Computed values

Crystal, Case, Functional, Remark, Magnitude of z relative to the sheet midplane [Å]
"one Ir atom on free-standing monolayer 1H-WSe2 with two Se vacancies, one in each face and as close as they can be", where it lands, r2SCAN+rVV10, this method missed its lab check, 1.84